formula, symmetry, system, functional, remark, DOS within ~0.2 eV of E_F [states/eV per atom]
WRh₃Al₂, -, "(101) surface slab, ~11 Å thick ({301} of the parent tetragonal lattice)", hybrid DFT (HSE06), -, 0.262
LuCo₂Ge₂, I4/mmm, "(100) slab, 5.8 Å slab", DFT (PBEsol), -, 0.846
MgSn₂Sb₂, Cmc2₁, -, DFT (LDA), doubtful, 0.196
LaPdAuIn, R3m, "(11-20) slab, 4.7 Å slab", DFT (r2SCAN), -, 0.377
TaSnSe4, C2/m, "sheet, 3 layers", TASK, -, 0.384
CuGa2Te4, -, "(101) film, about 10 Å thick (on the ordered crystal's own axes), with Se for the outermost Te", hybrid DFT (HSE06), -, 0.419
AlB₂, -, "(10-11) surface slab, approximately 10 Å thick", DFT (LDA), -, 0.100
Ti₃Mo₂, -, "(0001) surface slab, t_film ≈ 9 Å, surface ∥ parent {111}_cubic", DFT (LDA), -, 1.295
Au₂GaTe₃, Cc, "(010) slab, 6.6 Å slab", TASK, -, 0.427
TaWMo, -, "(100) surface slab, approximately 13 Å thick", HSEsol+SOC, -, 0.562
Hf4InC2Sb, -, "(11-20) film, about 8 Å thick (on the ordered crystal's own axes), with As for the outermost Sb", N12, -, 0.532
RbCuF₃, I4/mcm, "(100) slab, 11.8 Å slab", DFT (r2SCAN), -, 0.251